GW (G0W0 from r2SCAN) gives AgLi2LaP2 (P-3m1, no. 164) (-3% strain applied along the [0001] axis) a calculated Eg (direct) of 0.710 eV.

HSE06 predicts that Be2CdZnTe4 (P3m1, no. 156) (remark: doubtful: it includes the strain energy of another functional's geometry) has a heat of formation of -0.47 eV per atom.

GLLB-SC predicts that W2SeSTe2 (Pm, no. 6) has a harmonic average of the effective mass of holes over crystal directions of 0.932 m0.

PET-MAD-S 1.6 (machine-learned potential) gives ScRh3B2 (P6/mmm, no. 191) a heat of formation of -0.75 eV per atom.

LDA predicts that ZnAlPSe (R3m, no. 160) (remark: doubtful) has an average electron effective mass of 0.35 m0.

PBEsol gives In7P2As5 (R3m, no. 160) an isotropic shear modulus μ (Hill approximation) of 27.64 GPa, a Hill Young's modulus EH of 71.61 GPa, a C11 of 101.0 GPa, a C12 of 40.25 GPa, a C13 of 33.59 GPa and a C33 of 107.9 GPa.

PET-OMAD-S (machine-learned potential) gives In5Ga2AsSb6 (R3m, no. 160) (remark: without LO-TO splitting) a highest optical phonon frequency at Γ of 234 cm⁻¹.

r2SCAN predicts that Ba2AuP (Fm-3m, no. 225) (+1.5% (111) biaxial strain) has a min. optical phonon freq. at Γ (imag. as negative) of 58.33 cm⁻¹, a one-third of the trace of the high-frequency dielectric tensor of 14.50 and a direction-averaged n(0) of 3.808.

HSE06 predicts that Mo3Ag (Pm-3n, no. 223) has a calculated E_gap of 0.00 eV.

r2SCAN+D3(BJ) gives TiSnPt2S7Te (Cm) a harmonic average of the effective mass of holes over crystal directions of 0.619 m0 and a mixing enthalpy with respect to Cm Sn2Pt2S7Te and Cm Ti2Pt2S7Te of 17.58 meV/atom.

HSE06 predicts that BaZrAs2O8 (P-3m1) has a min. optical phonon freq. at Γ (imag. as negative) of -42.14 cm⁻¹.

HSE06 gives BaCO3 (R32) (on the lattice of SrCO3) a calculated E_gap of 6.50 eV.

MACE-MPA-0 (machine-learned potential) gives MgCdPd3Si (R3m, no. 160) an incompressibility of 116 GPa.

PBEsol predicts that BaRuF6 (R-3m, no. 166) (remark: without LO-TO splitting) has a highest optical phonon frequency at Γ of 603 cm⁻¹.

HSE06 gives Sc3InN4 (P-43m) a calculated E_gap of 3.46 eV.

LDA predicts that Al2B4N5Sb (R3) has an average electron effective mass of 1.44 m0.